{"formula": "ideal β-cristobalite GeO2", "xc": "HSE06 hybrid DFT", "theoretical E_gap [eV]": 5.18, "experimental value": "GeO2 (amorphous): optical gap 5.63 eV"}
{"formula": "alpha-HgS", "case": "(0001) in-plane biaxial strain of -3%, no out-of-plane cell relaxation", "xc": "GW (G0W0 from PBE)", "theoretical E_gap [eV]": 1.58, "experimental value": "unstrained HgS (P3121): band gap 2.0 eV (red form)"}